amorphous oxide with a metal composition of In:Ga:Zn = 3:1:1, O atom (bonded to 2 In and 1 Ga; 1.82 Å from the defect) at interstitial H (charge +1; as a hydroxyl; nearest metals Zn at 2.4 Å, Zn at 2.4 Å, In at 2.7 Å, In at 2.9 Å and Ga at 3.0 Å) / HSE06 on r²SCAN geometries (remark: such values missed their lab check; a learned potential made the glass) / ¹⁷O quadrupolar coupling constant C_Q 3.94 MHz
P in place of Mo at the CSL interface of tetragonal MoSi2(110) with β-Si3N4(0001), areal solute density 1/0.53 nm⁻², commensurate 3:1 surface cells, θ = 29.9°, ε(Si3N4) = 3.1%, 2.8% / RPBE (remark: the same calculation in r2SCAN missed its lab check; an idealized interface, with no sites tried inside the Si3N4; the fracture surfaces are metastable; holds only for this coverage, as the guest rebuilds the face; includes a transfer of charge that parted faces wouldn't have) / solute-induced change in the work of separation per solute atom in the Rice-Wang model, solute on the Si3N4 side after fracture (negative = embrittling) 0.05 eV
bixbyite In2O3 (space group Ia-3), Ga on In's site next to W on In's site, in its lowest form at each charge / r2SCAN (remark: not checked against measurements) / lowest principal value of the elastic dipole tensor for q = +3, EF = E_VBM (positive = expansive) -8.2 eV / intermediate principal value of the force dipole tensor (elastic dipole, positive for dilation of the crystal) in the +3 charge state, EF at the valence band top -7.5 eV / maximum principal elastic dipole, charge +3, EF − E_VBM = 0 (positive for expansion) -6.5 eV
α-AlF3(01-12) with one added AlF3 unit, reaction Al* + 3 F* + 3 Hacnac(g) → Al(acnac)3(g) + 3 HF(g) (acnac = 4-iminopent-2-en-2-olate) at the added Al atom (originally bonded to 5 F), 1.92 nm² cell / HSE06-D3(BJ)//r²SCAN+rVV10 (remark: r2SCAN+rVV10 missed its lab check on which materials etch) / overall reaction energy per removed atom 2.74 eV
sapphire (Al2O3), Cr incorporated on the Al sublattice, charge +2, spin 1/2, about C1 symmetry, nucleus: Al with 6 O at 1.84 to 1.95 Å, 3.3 Å from the atom with the most spin / r²SCAN on HSE06 geometries / ²⁷Al quadrupolar coupling constant 2.80 MHz / integrated spin magnetization in the atom's Voronoi volume 0.004 electrons
rhombohedral Bi2Se3 (space group R-3m), interstitial As, with the pure elements as reservoirs / HSE06 (remark: a lower state may be missing; not checked against measurements) / ΔHf (EF = E_VBM + Eg/2) 1.14 eV / most stable charge state with the Fermi level at midgap 3 e / defect formation energy ΔHD,q (q = +3, EF = EV) -0.12 eV / defect formation energy ΔHD,q (q = -1, EF = EV) 3.00 eV
wurtzite CdS (space group P63mc), Re on Cd's site, with the pure elements as reservoirs / HSE06 (remark: a hybrid suits this metal reservoir poorly; not checked against measurements) / ΔHf (EF = E_VBM + Eg/2) 3.20 eV / most stable charge state with the Fermi level at midgap 1 e / defect formation energy ΔHD,q (q = +3, EF = EV) 0.69 eV / defect formation energy ΔHD,q (q = +2, EF = EV) 1.12 eV / defect formation energy ΔHD,q (q = +1, EF = EV) 2.08 eV / defect formation energy ΔHD,q (q = 0, EF = EV) 3.99 eV
Si dangling bond (backed by two O and one Si) with Al in place of the Si near the interface of SiO2 on Si(110), 1.4 Å from interface 1 on the amorphous SiO2 side / HISS (remark: one site in one model; a hybrid's energy for a metal is a doubtful reference; not checked against measurements) / passivation reaction energy (negative if exothermic) exchanging atoms with fcc Al and Si (Fermi level at mid-gap of Si) -1.54 eV
acac* + N2H4* → Hacac* + NH2NH* on Ir(100), Hacac: acetylacetone (enol), acac: acetylacetonate / rev-vdW-DF2 (remark: the barrier may be too low, as DFT didn't follow the whole path) / breaking N-H bond distance at the TS 1.39 Å / O–H distance in the transition state, forming bond 1.15 Å / imaginary frequency of the transition state (magnitude, rigid slab) 586 cm⁻¹ / total net Bader charge of the adsorbed species in the TS geometry -0.35 e / ZPE difference between transition state and initial state -0.12 eV
4H-SiC (space group P63mc), N–Si defect pair (N(i)–Si(C)), 4H polytype, charge +1, C1 symmetry, local vibrational mode: the 3rd highest of 5, in a phonon gap / PBEsol at r²SCAN's lattice (remark: its lab check passed, but had no case like this) / ν_harm 666 cm⁻¹
near-interface O vacancy in HfO2/GaAs(110), 4.2 Å deep in a-HfO2 from interface 1 (top (110) surface of GaAs), 4-fold Hf-coordinated site / HSE06 (remark: one site in one model; a metastable level; includes a wider rearrangement of the stack; not converged with the cell's size; this method missed its lab check) / ε(+1/0) − E_VBM, GaAs 0.12 eV / Ec − E(+1/0), GaAs 1.13 eV / (+1/0) charge transition level above the VBM of amorphous HfO2 3.55 eV / Ec − E(+1/0), amorphous HfO2 2.00 eV
monoclinic ZrO2 (space group P21/c), C on O's site next to Ge on Zr's site, charge +1, spin 1/2, on the O site with 4 Zr at a mean 2.21 Å, about C1 symmetry, nucleus: O with 3 Zr at 2.01 to 2.16 Å, 3.11 Å from the atom with the most spin / r²SCAN on HSE06 geometries (remark: this charge is never the stable one; the sign means little, as η is near 1) / ¹⁷O quadrupole coupling constant 0.30 MHz
Bi3SbTe6 (space group R-3m), As incorporated on the Te sublattice, ordered alloy, 6c site with 3 Bi nearest neighbors at an average distance of 3.07 Å / DD-RSH-CAM (remark: this method missed its lab check) / most positive stable charge 0.00 e / lower limit of the stable charge states -1 e
R-type WSi2N4 bilayer with AbBcBbA BcCaCcB stacking, 4 GPa out-of-plane compression, bottom-to-top site notation, anions capitalized / HSE06 on r²SCAN+rVV10 geometries (remark: not checked against measurements) / vacuum-aligned VBM at Γ (upper-side vacuum) -5.210 eV / projected weight of the highest-energy valence band state on layer 1 from the bottom 96 % / projected weight of the highest-energy valence band state on layer 2 from the bottom 4 % / vacuum-aligned CBM at K (top-side vacuum reference) -2.790 eV / share of the CBM partial charge density in layer 1 from the bottom 0.00 % / share of the CBM partial charge density in layer 2 from the bottom 100 %
SiHI2* on Si/Ti-terminated Ti5Si3(0001) / RPBE//rev-vdW-DF2 (remark: the same calculation in rev-vdW-DF2 missed its lab check; the program warned about an electronic state; some starts fell apart, so it may be short-lived) / ΔE_form with HI, SiH4 and H2 gases as the energy reference -3.13 eV
TiCpCl3 adsorbed on Si-terminated C54-TiSi2(111) precovered with 17.6 Ti per nm², surface cell area 1.36 nm² / RPBE//rev-vdW-DF2 (remark: the same calculation in rev-vdW-DF2 missed its lab check on clean surfaces; the program warned about an electronic state; an adsorbed state may be short-lived; it may split as it lands) / adsorption energy, with more negative values meaning stronger binding -2.64 eV